- Sr₃W₂O₉ in R3̄m: PET-MAD-S 1.6+D3(BJ) (machine-learned potential) incompressibility 128 GPa